Simulation summary

1. ekanite (Ca2ThSi8O20), Nb atom occupying a Th lattice site (Nb(Th)), defect formation energy minimized over growth conditions: r2SCAN with HSE06 band edges E_f(q = +1, EF = E_VBM) -0.86 eV, E_f(q = 0, EF = E_VBM) 2.27 eV, E_f(q = -1, EF = E_VBM) 7.84 eV
2. BaGe4O9 [#150], La atom occupying a Ba lattice site (La(Ba)), defect formation energy minimized over growth conditions: r2SCAN with HSE06 band edges (remark: further charges may be stable; The perfect crystal gains by a distortion that a defect or a carrier set off in another calculation, so it is probably unstable at 0 K, and these numbers are for the undistorted form) E_f(q = +1, EF = E_VBM) -2.62 eV
3. dehydroxylated pyrophyllite (Al2Si4O11), N atom occupying an O lattice site (N(O)), Wyckoff position 2i (0.4, 0.18, 0.63), at the chemical potential limit that most favours the defect: r2SCAN+rVV10 with HSE06 band edges E_f(q = +1, EF = E_VBM) 3.66 eV
4. Ba3CdTa2O9 (barium cadmium tantalum oxide) [#164], Ni atom occupying a Ta lattice site (Ni(Ta)), defect formation energy minimized over growth conditions: r2SCAN with HSE06 band edges E_f(q = +2, EF = E_VBM) 0.42 eV
5. trigonal LiNbO3, As atom occupying a Nb lattice site (As(Nb)), defect formation energy minimized over growth conditions: r2SCAN with HSE06 band edges E_f(q = -2, EF = E_VBM) 8.69 eV
6. NbSbO4 [#33], Nb self-interstitial (Nb(i)), defect formation energy minimized over growth conditions: r2SCAN with HSE06 band edges (remark: further charges may be stable) E_f(q = +5, EF = E_VBM) -8.35 eV, E_f(q = +4, EF = E_VBM) -5.55 eV, E_f(q = +3, EF = E_VBM) -2.81 eV, E_f(q = +2, EF = E_VBM) 0.05 eV, E_f(q = +1, EF = E_VBM) 3.04 eV, E_f(q = 0, EF = E_VBM) 5.47 eV
7. SrZr(PO4)2 [P-1], interstitial Sr, in the growth that favours it most: r2SCAN with HSE06 band edges (remark: further charges may be stable) E_f(q = +1, EF = E_VBM) 0.24 eV, E_f(q = 0, EF = E_VBM) 5.46 eV
8. RbHfF5 (rubidium hafnium fluoride) [#64], F self-interstitial (F(i)), defect formation energy minimized over growth conditions: r2SCAN with HSE06 band edges E_f(q = +1, EF = E_VBM) 0.67 eV